DFT results

1. SrCdF4 in R-3m, at 4 GPa: PBE0@PBE theoretical bandgap energy 7.24 eV
2. GaNaSe₂ in P6̄m2: LAK theoretical bandgap energy 0.00 eV